When the (100) surface of calcium chromium carbide (CaCr4C4) (space group I4/m, no. 87) is calculated with r2SCAN+rVV10, the γ_surf is 2.10 J/m2. When the (112) surface of Pt-Mn-Al compound Pt2MnAl (space group I4/mmm, no. 139) is calculated with r2SCAN, the γ_surf is 1.49 J/m2.